Computed values

AlBrClI (P1); MACE-MPA-0+D3(BJ) (machine-learned potential); bulk modulus 18 GPa
C₆N₆Na₂OsZn (Fm3̄m); MACE-MPA-0 (machine-learned potential); bulk modulus 69 GPa
CaLaS₂ (P4/mmm); PBEsol; bulk modulus 76 GPa
C₃CdMg₂N₆ (C2/m); PBEsol; bulk modulus 101 GPa
BaMnSb (P4/nmm); r2SCAN (remark: not the ground state); bulk modulus 39 GPa
Be₂Mg₂SSe₃ (P3m1); PET-OMAD-S (machine-learned potential); bulk modulus 60 GPa
Hf₃Se₂ (I4/mmm); vdW-DF2; bulk modulus 47 GPa
CuPdSc₂ (Fm3̄m); PET-OMAD-S (machine-learned potential); bulk modulus 104 GPa
B5PAs2Sb2 (Imm2); HSE12s; bulk modulus 135 GPa
AlTi₂W (P4/mmm); PET-OMat-S (machine-learned potential); bulk modulus 139 GPa
Cd₄HgSe₆Zn (Cm); PBEsol; bulk modulus 53 GPa
Br₂CaSr (R3̄m); PBEsol; bulk modulus 14 GPa
AgPtVW (Pmmm); HSE06; bulk modulus 237 GPa
BaS₃Sn₂ (C2/c); PET-OMat-S (machine-learned potential); bulk modulus 19 GPa
Al₃Ba₂Sn (Pmm2); PET-OMat-S (machine-learned potential); bulk modulus 36 GPa
GeRu (Pm3̄m); r2SCAN; bulk modulus 231 GPa
CsLiSe (P4/nmm); LDA; bulk modulus 25 GPa
GaIn₄Sb₅ (R3m); PBEsol; bulk modulus 44 GPa
CaGe₂Y (Amm2); PBEsol; bulk modulus 68 GPa
MgO₆Zn₅ (P31m); PBEsol; bulk modulus 140 GPa
AsC₂InV₄ (P6̄m2); PET-OMAD-S (machine-learned potential); bulk modulus 169 GPa
Ga₆InP₇ (Imm2); PBEsol; bulk modulus 82 GPa
Ni3In2Ge (P6/mmm); PBEsol; bulk modulus 130 GPa
HfZr2NiRu2 (I4mm); PBEsol; bulk modulus 186 GPa